crystal; symmetry; case; method; result
Ba2SrC6F5; P63/mmc; -; r²SCAN; "polarised reflectance contrast ΔR at 633 nm 72 points; avg. imaginary dielectric constant from band-to-band transitions (800–2500 nm) 0.1; volume-normalized absorption cross-section of a small spherical particle in water, averaged over λ = 700–1350 nm 41.3 μm² per μm³; volume-normalized absorption cross-section of a small spherical particle in water, averaged over λ = 400–700 nm 3.5 μm² per μm³"
AlReO4; No. 119; -; r²SCAN; "polarised reflectance contrast ΔR at 633 nm 50 points; avg. imaginary dielectric constant from band-to-band transitions (800–2500 nm) 13.3; volume-normalized absorption cross-section of a small spherical particle in water, averaged over λ = 700–1350 nm 18.2 μm² per μm³; volume-normalized absorption cross-section of a small spherical particle in water, averaged over λ = 400–700 nm 18.7 μm² per μm³"
AlTiN2; No. 166; -; r²SCAN+rVV10; polarised reflectance contrast ΔR at 633 nm 49 points
Y2Sc3O7; No. 12; -; r²SCAN; "polarised reflectance contrast ΔR at 633 nm 34 points; avg. imaginary dielectric constant from band-to-band transitions (800–2500 nm) 3.2; volume-normalized absorption cross-section of a small spherical particle in water, averaged over λ = 700–1350 nm 20.1 μm² per μm³; volume-normalized absorption cross-section of a small spherical particle in water, averaged over λ = 400–700 nm 6.6 μm² per μm³"
CaIrO3; Pnma; -; r²SCAN; "polarised reflectance contrast ΔR at 633 nm 1 points; avg. imaginary dielectric constant from band-to-band transitions (800–2500 nm) 6.9; volume-normalized absorption cross-section of a small spherical particle in water, averaged over λ = 700–1350 nm 11.9 μm² per μm³; volume-normalized absorption cross-section of a small spherical particle in water, averaged over λ = 400–700 nm 10.5 μm² per μm³"
Ba2SnSbO6; No. 123; -; r²SCAN+rVV10; "polarised reflectance contrast ΔR at 633 nm 32 points; avg. imaginary dielectric constant from band-to-band transitions (800–2500 nm) 0.0; volume-normalized absorption cross-section of a small spherical particle in water, averaged over λ = 700–1350 nm 26.5 μm² per μm³; volume-normalized absorption cross-section of a small spherical particle in water, averaged over λ = 400–700 nm 8.3 μm² per μm³"
NdHf3S6; No. 12; -; r²SCAN+rVV10; "polarised reflectance contrast ΔR at 633 nm 14 points; avg. imaginary dielectric constant from band-to-band transitions (800–2500 nm) 3.2; volume-normalized absorption cross-section of a small spherical particle in water, averaged over λ = 700–1350 nm 18.8 μm² per μm³; volume-normalized absorption cross-section of a small spherical particle in water, averaged over λ = 400–700 nm 14.3 μm² per μm³"
Lu3AsSeS; No. 44; wavelength: 633, thickness: 10; r²SCAN; "polarised reflectance contrast ΔR at 633 nm 7 points; red-green coordinate a* minus yellow-blue coordinate b* 37"
rock-salt TiN; Fm-3m; -; r²SCAN; "polarised reflectance contrast ΔR at 633 nm 0 points; avg. imaginary dielectric constant from band-to-band transitions (800–2500 nm) 8.3; volume-normalized absorption cross-section of a small spherical particle in water, averaged over λ = 700–1350 nm 1.4 μm² per μm³; volume-normalized absorption cross-section of a small spherical particle in water, averaged over λ = 400–700 nm 44.8 μm² per μm³"
BaSrF; P4/nmm; -; r²SCAN; "polarised reflectance contrast ΔR at 633 nm 24 points; avg. imaginary dielectric constant from band-to-band transitions (800–2500 nm) 15.4; volume-normalized absorption cross-section of a small spherical particle in water, averaged over λ = 700–1350 nm 15.0 μm² per μm³; volume-normalized absorption cross-section of a small spherical particle in water, averaged over λ = 400–700 nm 55.3 μm² per μm³"
ZrAl3C3; No. 194; -; r²SCAN; "polarised reflectance contrast ΔR at 633 nm 21 points; avg. imaginary dielectric constant from band-to-band transitions (800–2500 nm) 0.2; volume-normalized absorption cross-section of a small spherical particle in water, averaged over λ = 700–1350 nm 17.4 μm² per μm³; volume-normalized absorption cross-section of a small spherical particle in water, averaged over λ = 400–700 nm 8.9 μm² per μm³"
Li3MgCu2Si2; No. 115; -; r²SCAN; "polarised reflectance contrast ΔR at 633 nm 5 points; avg. imaginary dielectric constant from band-to-band transitions (800–2500 nm) 7.4; volume-normalized absorption cross-section of a small spherical particle in water, averaged over λ = 700–1350 nm 18.5 μm² per μm³; volume-normalized absorption cross-section of a small spherical particle in water, averaged over λ = 400–700 nm 4.9 μm² per μm³"
BaLaO2; No. 141; -; r²SCAN; "polarised reflectance contrast ΔR at 633 nm 13 points; red-green coordinate a* minus yellow-blue coordinate b* 9.0"
Na4Li7MgSn4; No. 215; -; r²SCAN; "polarised reflectance contrast ΔR at 633 nm 0 points; avg. imaginary dielectric constant from band-to-band transitions (800–2500 nm) 6.8; volume-normalized absorption cross-section of a small spherical particle in water, averaged over λ = 700–1350 nm 23.7 μm² per μm³; volume-normalized absorption cross-section of a small spherical particle in water, averaged over λ = 400–700 nm 4.7 μm² per μm³"
ordered Sr0.5Ca0.5NbO3; No. 31; -; r²SCAN; "polarised reflectance contrast ΔR at 633 nm 20 points; red-green coordinate a* minus yellow-blue coordinate b* 16"
ZnSc3N2; P63/mmc; -; r²SCAN; "polarised reflectance contrast ΔR at 633 nm 1 points; avg. imaginary dielectric constant from band-to-band transitions (800–2500 nm) 23.1; volume-normalized absorption cross-section of a small spherical particle in water, averaged over λ = 700–1350 nm 8.7 μm² per μm³; volume-normalized absorption cross-section of a small spherical particle in water, averaged over λ = 400–700 nm 26.2 μm² per μm³"
Zr4Al5C7; No. 194; -; r²SCAN+rVV10; polarised reflectance contrast ΔR at 633 nm 20 points
Li2MgGa; P4/nmm; -; r²SCAN; polarised reflectance contrast ΔR at 633 nm 7 points
Ca3Hf5N8; No. 166; -; r²SCAN; "polarised reflectance contrast ΔR at 633 nm 4 points; avg. imaginary dielectric constant from band-to-band transitions (800–2500 nm) 1.9; volume-normalized absorption cross-section of a small spherical particle in water, averaged over λ = 700–1350 nm 33.3 μm² per μm³; volume-normalized absorption cross-section of a small spherical particle in water, averaged over λ = 400–700 nm 5.0 μm² per μm³"
Bi2Hg4TaF12; P1; wavelength: 633, thickness: 10; r²SCAN+rVV10; polarised reflectance contrast ΔR at 633 nm 70 points
Nb3VO8; No. 115; wavelength: 633, thickness: 10; r²SCAN; "polarised reflectance contrast ΔR at 633 nm 28 points; volume-normalized absorption cross-section of a small spherical particle in water, averaged over λ = 400–700 nm 16.4 μm² per μm³; volume-normalized absorption cross-section of a small spherical particle in water, averaged over λ = 700–1350 nm 14.5 μm² per μm³; avg. imaginary dielectric constant from band-to-band transitions (800–2500 nm) 11.2"
K2Nd3Te2Se2S; No. 160; -; r²SCAN+rVV10; polarised reflectance contrast ΔR at 633 nm 37 points
CaZr2N3; P-3m1; -; r²SCAN; "polarised reflectance contrast ΔR at 633 nm 32 points; avg. imaginary dielectric constant from band-to-band transitions (800–2500 nm) 10.8; volume-normalized absorption cross-section of a small spherical particle in water, averaged over λ = 700–1350 nm 22.5 μm² per μm³; volume-normalized absorption cross-section of a small spherical particle in water, averaged over λ = 400–700 nm 13.6 μm² per μm³"
Er4HfAs2Se2S; No. 71; -; r²SCAN+rVV10; "polarised reflectance contrast ΔR at 633 nm 9 points; red-green coordinate a* minus yellow-blue coordinate b* 7.0"